[rVV10] MoAl5 in P6322, substitutional vanadium impurity at the Mo site, site fraction 1/6: density of states N(E) averaged over approximately EF ± 0.4 eV = 0.233 states/eV per atom
[rMS-RPBEl] Ga12Al6ON14As3 in P31m: density of states N(E) averaged over approximately EF ± 0.4 eV = 0.141 states/eV per atom
[r²SCAN] Ca2Zn3Al in P63/mmc: density of states N(E) averaged over approximately EF ± 0.4 eV = 0.353 states/eV per atom
[BEEF-vdW] Pt2Ni3CuAl6 in Amm2, neutral V_Al (next to 6 Al, 4 Ni and 4 Pt), 24-atom supercell: density of states N(E) averaged over approximately EF ± 0.4 eV = 0.372 states/eV per atom
[GGA-PBEsol] Ti2Pd3Ag in P4mm, Cd_Ag, site fraction 1/4: density of states N(E) averaged over approximately EF ± 0.4 eV = 0.567 states/eV per atom
[GGA-PBEsol] CrRh4Ga3 in R-3m, neutral Rh-on-Ga antisite (8-fold site), 32-atom cell: density of states N(E) averaged over approximately EF ± 0.4 eV = 0.721 states/eV per atom, spin polarization P close to the Fermi level = 44.44 %, total magnetization of the cell = 12.24 Bohr magnetons, max. atomic spin moment ms = 2.681 Bohr magnetons
[r²SCAN] NbTi2Si2C5 in P3m1, Ga_Si (site 1 of 2), site fraction 1/8: density of states N(E) averaged over approximately EF ± 0.4 eV = 0.278 states/eV per atom
[HSE] Cu2ZnGaTe4 in I-42m, neutral V_Cu, 32-atom supercell: density of states N(E) averaged over approximately EF ± 0.4 eV = 0.442 states/eV per atom
[GGA-PBEsol] tetragonal Cu3AsS4, Pd_As, site fraction 1/4: density of states N(E) averaged over approximately EF ± 0.4 eV = 0.369 states/eV per atom
[MVS] Ta2W2S3Se5 in P3m1, neutral Se_S (site 2 of 3), 36-atom supercell: density of states N(E) averaged over approximately EF ± 0.4 eV = 0.317 states/eV per atom
[rev-vdW-DF2] Pd2Al in Pnma: density of states N(E) averaged over approximately EF ± 0.4 eV = 0.367 states/eV per atom
[GGA-PBEsol] Mg2Pt3Pd2 in C2/m: density of states N(E) averaged over approximately EF ± 0.4 eV = 0.623 states/eV per atom
[r2SCAN+SOC] MgLa2Zn4Si3 in P-4m2: density of states N(E) averaged over approximately EF ± 0.4 eV = 0.297 states/eV per atom
[GGA-PBEsol] In4BSb5 in Cm, Cd substituting for In (site 1 of 2), 1 in 12: density of states N(E) averaged over approximately EF ± 0.4 eV = 0.193 states/eV per atom
[DFT-LDA] RuRh5Pd2 in I4/mmm, neutral Rh_Pd, 32-atom supercell: density of states N(E) averaged over approximately EF ± 0.4 eV = 1.307 states/eV per atom
[rMS-RPBEl] ScRuGa in P-62m: density of states N(E) averaged over approximately EF ± 0.4 eV = 0.517 states/eV per atom
[GGA-PBEsol] LaAu4ZnAl2 in R-3m, neutral Al vacancy, 32-atom cell: density of states N(E) averaged over approximately EF ± 0.4 eV = 0.395 states/eV per atom
[GGA-PBEsol] Sc5BiSb3Te in Cm: density of states N(E) averaged over approximately EF ± 0.4 eV = 0.323 states/eV per atom, excess enthalpy over a mechanical mixture of I4/m Sc5Bi4Te and I4/m Sc5Sb4Te = 0.943 meV atom⁻¹
[r²SCAN] Ni7Ge in Fm-3m, Si_Ge, site fraction 1/4: density of states N(E) averaged over approximately EF ± 0.4 eV = 0.936 states/eV per atom, spin polarization P close to the Fermi level = -59.75 %, max. atomic spin moment ms = 0.780 Bohr magnetons
[OFR2] MgLa2Sn9 in P4/mmm, Pb_Sn (site 3 of 4), site fraction 1/18: density of states N(E) averaged over approximately EF ± 0.4 eV = 0.510 states/eV per atom
[GGA-PBEsol] Ra2IrNiO6 in Fm-3m, neutral Ni_i, 30-atom supercell (remark: doubtful: the moment doesn't fit the electron count, so bands are partly filled on this k-mesh): density of states N(E) averaged over approximately EF ± 0.4 eV = 0.508 states/eV per atom, spin polarization P close to the Fermi level = -27.89 %, total magnetization of the cell = 12.89 Bohr magnetons, max. atomic spin moment ms = 1.604 Bohr magnetons
[HISS] AgCu9 in Cmmm, neutral C_i, 50-atom supercell: density of states N(E) averaged over approximately EF ± 0.4 eV = 0.204 states/eV per atom
[GGA-PBEsol] Ca3Hf2TaN6 in C2/m, Sn_Hf, site fraction 1/6 (remark: doubtful: it relaxed to a cell whose proportions differ from the given one's by over 8%): density of states N(E) averaged over approximately EF ± 0.4 eV = 0.165 states/eV per atom
[DFT-LDA] A15 V3Ge, Cr_Ge, 12.5% Cr doping: density of states N(E) averaged over approximately EF ± 0.4 eV = 1.197 states/eV per atom